DFT results

r2SCAN gives Au1 Cu1 Zn2 in Pmmn a distance from Zn to its farthest first-shell neighbor of 2.797 angstrom.

r2SCAN gives Ni1 Pd1 Zn10 in Imm2 a distance from Zn to its farthest first-shell neighbor of 2.796 angstrom.

r2SCAN predicts that Cd3 Hg2 Te6 Zn1 in Cm ((001)-plane biaxial strain: -3%) has a distance from Zn to its farthest first-shell neighbor of 2.669 angstrom and an εzz (z normal to the (001) plane) of 2.736 %.

r2SCAN predicts that Cd2 Mg1 O5 Zn2 in P1 ((001)-plane biaxial strain: -1%) has a distance from Zn to its farthest first-shell neighbor of 2.000 angstrom and an εzz (z normal to the (001) plane) of 1.704 %.

HSE06 gives Cu2ZnSnS4 in Pmn21 (at 4 GPa) a distance from Zn to its farthest first-shell neighbor of 2.325 angstrom and a volume change of -4.887 %.

r2SCAN gives copper zinc silicon selenide (Cu2ZnSiSe4) in Pmn2_1 (P = 1 GPa) a distance from Zn to its farthest first-shell neighbor of 2.483 angstrom and a volume change of -1.375 %.

HSE06 predicts that wurtz-stannite copper zinc silicon sulfide (+1.5% [001] uniaxial strain) has a distance from Zn to its farthest first-shell neighbor of 2.384 angstrom.

PBEsol gives Mn6 Sn1 Zn1 in Pm (P = 8 GPa) a distance from Zn to its farthest first-shell neighbor of 2.652 angstrom and a volume change of -5.255 %.

r2SCAN predicts that Cu2 S1 Se3 Sn1 Zn1 in P1 (-0.5% [001] uniaxial strain) has a distance from Zn to its farthest first-shell neighbor of 2.470 angstrom and an avg. transverse strain εT of 0.153 %.

r2SCAN predicts that MgZn4O5 in Immm (+1% biaxial strain in the (001) plane) has a distance from Zn to its farthest first-shell neighbor of 2.152 angstrom and an εzz (z normal to the (001) plane) of -0.756 %.

r2SCAN gives Au1 Zn5 in P2_1/m ((010)-plane biaxial strain: -1.5%) a distance from Zn to its farthest first-shell neighbor of 2.976 angstrom and an εzz (z normal to the (010) plane) of 1.375 %.

r2SCAN predicts that Au1 La1 Te4 Zn2 in P2/m (P = 2 GPa) (remark: doubtful: the cell's symmetry or starting geometry may have kept it from a lower structure) has a distance from Zn to its farthest first-shell neighbor of 2.906 angstrom and a volume change of -4.461 %.

r²SCAN+rVV10 gives Cl6 Mg1 Zn2 in C2/m ((001)-plane biaxial strain: -1.5%) a distance from Zn to its farthest first-shell neighbor of 2.466 angstrom and an εzz (z normal to the (001) plane) of 1.578 %.

r2SCAN gives As2 Cs1 Mg3 P1 Zn1 in Pmm2 a distance from Zn to its farthest first-shell neighbor of 3.205 angstrom.

r2SCAN predicts that Ag2 Al1 Zn5 in Pbam ((010)-plane biaxial strain: +2%) has a distance from Zn to its farthest first-shell neighbor of 2.901 angstrom and an εzz (z normal to the (010) plane) of -1.777 %.